Computed values

1. rhombohedral lanthanum aluminium oxide (R-3c), complex formed by an aluminum-site vacancy and the hydrogen interstitial: HSE06 hybrid DFT (remark: the host may rearrange around v_Al–H_i(+2); a level of v_Al–H_i may be missing; shallow levels aren't counted) highest stable charge 2 e